Calculated properties

compound, space group, case, method, remark, result
Ag2Ga2SeSTe2, #5, -, r2SCAN+SOC, -, directional harmonic mean hole mass ⟨1/m_h*⟩⁻¹ 0.232 m_0; energy relative to the composition-weighted average of AgGaSeTe and AgGaSTe in their I212121 forms -0.643 meV/atom
In3AlSb2As2, #160, (0001) in-plane biaxial strain of +1.2%, MACE-MPA-0 (machine-learned potential), -, ΔE vs. the undeformed cell 2.468 meV/atom; average in-plane stress (tensile positive) 1.051 GPa
Ag7Sn, Fm-3m, +1% biaxial strain in the (111) plane, GFN1-xTB (tight binding), -, lowest zone-center optical phonon frequency (negative if imaginary) 65.28 cm⁻¹
SiSSe, #46, -, HSE06+D3, -, calculated band gap 3.5 eV
Cu2CdGeSe2S2, #1, -, vdW-DF-C09, -, V/N 21 Å³/atom
In2S2Te, I41md, -, r2SCAN, -, electron effective mass m* 0.25 m_0
BiSbSeTe2, C2/m, -, HSE06+D3(BJ), -, calculated smallest direct gap 0.234 eV
LaLuV2O8, #119, -, LDA, doubtful: it includes the strain energy of another functional's geometry, energy relative to the composition-weighted average of LaVO4 and LuVO4 in their I41/amd forms 29.67 meV/atom
ordered GaAs0.8Sb0.2, #44, -, r2SCAN, -, electron effective mass m* 0.04 m_0
BeAg2GeO4, #82, -, HSE06, -, calculated smallest direct gap 2.518 eV; directional harmonic mean hole mass ⟨1/m_h*⟩⁻¹ 2.567 m_0
CdHg2ZnTeS3, #38, shear strain of +4.5% between the [010] and [001] directions, Stillinger-Weber (force field), -, lowest zone-center optical phonon frequency (negative if imaginary) 60.04 cm⁻¹
PtTeS, #156, -, LDA, -, density of electronic states g(E) within roughly 0.4 eV on either side of the Fermi level 0.306 states/eV per atom
ordered Cs1.5Rb0.5Te, #115, "biaxially strained by +1.5% in the (001) plane, cell otherwise fixed", PBEsol, -, static relative permittivity 7
Ni3B, #167, same cell size and shape as Ni3C, r2SCAN, -, density of electronic states g(E) within roughly 0.2 eV on either side of the Fermi level 0.429 states/eV per atom
ReWSe2Te2, #156, -, r2SCAN+rVV10, without LO-TO splitting, highest phonon wavenumber at q = 0 (without LO–TO splitting) 278 cm⁻¹
Al7N4Sb3, R3m, -, AM05, doubtful, density of electronic states g(E) within roughly 0.4 eV on either side of the Fermi level 0.200 states/eV per atom